Q: What does HSE06 on r2SCAN+rVV10 geometries give for wurtzite-structure AlN containing 8.33 at.% beryllium and 8.33 at.% zirconium relative to total cations (unstressed, one Al₄₀Be₄Zr₄N₄₈ SQS, uniform polarity inversion across the flat-layer hexagonal state) (remark: not checked against measurements)?
A: The activation barrier for ferroelectric switching is 174.4 meV per formula unit.

Q: What does DFT-r2SCAN give for polar o-ZrO₂ co-doped on the cation sublattice with La (6.25%) and Nb (6.25%) ((001) film, 0% biaxial strain, Zr₂₈La₂Nb₂O₆₄ SQS cell, homogeneous polarization switching via Pbcm with O crossing the cation planes) (remark: not checked against measurements)?
A: The activation barrier for ferroelectric switching is 134.0 meV per formula unit, the energy difference between the reversed and initial states at fixed dopant positions is 1.3 meV per formula unit and the switched charge density along c divided by two (Ps) is 69.7 μC/cm².

Q: What does HSE06 on r2SCAN+rVV10 geometries give for Pca2₁ Hf₀.₂₅Zr₀.₇₅O₂ with 6.25% Ca on cation sites, compensated by vacancies on 3.12% of O sites (zero pressure, single Zr₂₃Hf₇Ca₂O₆₂ SQS realization, uniform (no nucleation or domain walls) switching via Pbcm with through-plane O displacement past the cations) (remark: not checked against measurements)?
A: The activation barrier for ferroelectric switching is 159.4 meV per formula unit.

Q: What does r2SCAN+rVV10 give for wurtzite GaN with Mg on 6.25% of the cation sites and W on 2.08% of the cation sites (stress-free, one quasi-random Ga44Mg3WN48 cell, uniform polarization reversal through the layered hexagonal structure) (remark: not checked against measurements)?
A: The activation barrier for ferroelectric switching is 412.7 meV per formula unit, the energy difference between the reversed and initial states at fixed dopant positions is -3.0 meV per formula unit and the switched charge density along c divided by two (Ps) is 132.4 μC/cm².

Q: What does HSE06 on r2SCAN+rVV10 geometries give for Ti-doped polar orthorhombic HfO₂ (Pca2₁) with Ti on 12.5% of cation sites ((001) film, -2% biaxial strain, Hf₂₈Ti₄O₆₄ SQS cell, homogeneous polarization switching via Pbcm with O crossing the cation planes) (remark: not checked against measurements)?
A: The activation barrier for ferroelectric switching is 135.8 meV per formula unit.

Q: What does DFT-r2SCAN give for wz-ZnO with a cation-site Co concentration of 4.17% (no applied stress, one quasirandom Zn₄₆Co₂O₄₈ supercell, lowest-energy route found for polarity inversion of 48 f.u., path unconstrained) (remark: not checked against measurements; a structure has almost no gap, so the k-mesh may be too coarse)?
A: The activation barrier for ferroelectric switching is 61.2 meV per formula unit.

Q: What does DFT (LDA) give for polar orthorhombic (Pca21) HfO2 with Sc on 6.25% of the cation sites and compensating vacancies on 1.56% of the O sites ((111) film at 0% biaxial strain, one quasi-random Hf30Sc2O63 cell, uniform polarization reversal with the polar and spacer layers swapping roles) (remark: not checked against measurements)?
A: The activation barrier for ferroelectric switching is 63.7 meV per formula unit, the energy difference between the reversed and initial states at fixed dopant positions is 13.9 meV per formula unit and the switched charge density along c divided by two (Ps) is 53.0 μC/cm².

Q: What does HSE06 on r2SCAN+rVV10 geometries give for polar orthorhombic (Pca21) ZrO2 with Er on 6.25% of the cation sites and compensating vacancies on 1.56% of the O sites ((111) film at 0% biaxial strain, one quasi-random Zr30Er2O63 cell, uniform polarization reversal through the tetragonal structure) (remark: not checked against measurements)?
A: The activation barrier for ferroelectric switching is 31.8 meV per formula unit.

Q: What does DFT-r2SCAN give for polar orthorhombic (Pca21) Hf0.5Zr0.5O2 with uncompensated vacancies on 1.56% of the O sites ((111) film at +2% biaxial strain, one quasi-random Hf16Zr16O63 cell, uniform polarization reversal through the tetragonal structure) (remark: not checked against measurements)?
A: The activation barrier for ferroelectric switching is 43.6 meV per formula unit, the energy difference between the reversed and initial states at fixed dopant positions is -4.6 meV per formula unit and the switched charge density along c divided by two (Ps) is 46.6 μC/cm².

Q: What does DFT (LDA) give for wurtzite-structure AlN containing 8.33 at.% indium and 8.33 at.% yttrium relative to total cations (no applied stress, one quasirandom Al₄₀In₄Y₄N₄₈ supercell, lowest-energy route found for polarity inversion of 48 f.u., path unconstrained) (remark: not checked against measurements)?
A: The activation barrier for ferroelectric switching is 83.8 meV per formula unit.

Task: estimate the DFT (LDA) result for polar o-HfO₂ co-doped on the cation sublattice with Sr (6.25%) and Nb (12.5%) (fully relaxed, one Hf₂₆Nb₄Sr₂O₆₄ SQS, uniform switching through the tetragonal P4_2/nmc structure) (remark: not checked against measurements; the tetragonal structure is distorted).
Answer: activation barrier for ferroelectric switching 49.1 meV per formula unit, energy difference between the reversed and initial states at fixed dopant positions -17.7 meV per formula unit and switched charge density along c divided by two (Ps) 54.5 μC/cm²

Q: What does DFT (LDA) give for zirconium-doped wurtzite Al₀.₇₅Sc₀.₂₅N (6.25% of the cation sites) with 2.08% compensating cation vacancies ((0001) thin film, 0% epitaxial strain, one Al₃₂Sc₁₂Zr₃N₄₈ SQS supercell, lowest unconstrained path found for ferroelectric switching of 48 f.u.) (remark: not checked against measurements)?
A: The activation barrier for ferroelectric switching is 53.4 meV per formula unit.

Q: What does DFT-PBEsol give for Pca2₁ Hf₀.₅Zr₀.₅O₂ with 6.25% Er on cation sites, compensated by vacancies on 1.56% of O sites ((001) film, +2% biaxial strain, Hf₁₅Zr₁₅Er₂O₆₃ SQS cell, homogeneous polarization switching via Pbcm with O crossing the cation planes) (remark: not checked against measurements)?
A: The activation barrier for ferroelectric switching is 154.2 meV per formula unit, the energy difference between the reversed and initial states at fixed dopant positions is 3.9 meV per formula unit and the switched charge density along c divided by two (Ps) is 68.6 μC/cm².

Task: estimate the DFT-PBEsol result for Pca2₁ HfO₂ with 6.25% Lu on cation sites, compensated by vacancies on 1.56% of O sites ((001) film, -2% biaxial strain, Hf₃₀Lu₂O₆₃ SQS cell, homogeneous polarization switching via Pbcm with O crossing the cation planes) (remark: not checked against measurements).
Answer: activation barrier for ferroelectric switching 146.4 meV per formula unit, energy difference between the reversed and initial states at fixed dopant positions 2.0 meV per formula unit and switched charge density along c divided by two (Ps) 66.5 μC/cm²

Task: estimate the DFT-r2SCAN result for wurtzite-structure GaN containing 16.7 at.% zinc and 16.7 at.% hafnium relative to total cations (+2% biaxially strained (0001) film, disorder represented by a single Ga₃₂Zn₈Hf₈N₄₈ SQS, concerted polarization flip through the flat-layered hexagonal structure) (remark: not checked against measurements).
Answer: activation barrier for ferroelectric switching 288.8 meV per formula unit, energy difference between the reversed and initial states at fixed dopant positions -3.0 meV per formula unit and switched charge density along c divided by two (Ps) 113.8 μC/cm²

Task: estimate the r2SCAN+rVV10 result for wurtzite Al0.75Sc0.25N with Si on 6.25% of the cation sites and compensating vacancies on 2.08% of the cation sites ((0001) film at -1% biaxial strain, one quasi-random Al32Sc12Si3N48 cell, uniform polarization reversal through the layered hexagonal structure) (remark: not checked against measurements).
Answer: activation barrier for ferroelectric switching 349.7 meV per formula unit, energy difference between the reversed and initial states at fixed dopant positions -1.4 meV per formula unit and switched charge density along c divided by two (Ps) 122.1 μC/cm²